Computed values

r²SCAN predicts that a regular bond between Ga and O near the interface of amorphous SiO2 on β-phase Ga2O3(-201) (0.0 Å into the β-Ga2O3 from interface 1, total charge 0, reaction: Ga-O + HF → Ga-F + H-O) (remark: one path at one site in one model; may include a change elsewhere in the stack; not checked against measurements) has an E_FS − E_IS of 0.12 eV.
RPBE gives an O vacancy near the interface of SiO2 on polar 4H-SiC surfaces (2.6 Å into the amorphous SiO2 from interface 2, the C face, (000-1), of 4H-SiC against SiO2, total charge 0, reaction: Si-Si + H2O → Si-OH + H-Si) (remark: one path at one site in one model; the reactants have a lower arrangement; not checked against measurements) an E_FS − E_IS of -1.53 eV.
r²SCAN predicts that a regular As-As bond near the Al2O3/As-terminated GaAs(001) interface (1.5 Å into the GaAs from interface 2, the lower As-terminated (001) face of GaAs against Al2O3, total charge 0, reaction: As-As + H2O → As-OH + H-As) (remark: one path at one site in one model; may include a change elsewhere in the stack; not checked against measurements) has an E_FS − E_IS of 1.14 eV.
HISS gives a three-Ga-backed As dangling-bond trap near the HfO2-on-GaAs(110) interface (1.2 Å into the GaAs from interface 2, the lower (110) face of GaAs against HfO2, total charge 0, reaction: As• + H2O → As-OH + H) (remark: one path at one site in one model; the released atom ends up bonded, not free; an end point may not be fully relaxed; the end is hardly a minimum; the path dips below its start; not checked against measurements) an E_FS − E_IS of 2.25 eV.